Computed values

When Mn4FeNi5 (space group P2/m) is calculated with r²SCAN (remark: doubtful: it includes the strain energy of another functional's geometry), the mixing energy relative to Mn2Fe3 and Mn2Ni3 in the R-3m structure is -50.58 meV per atom.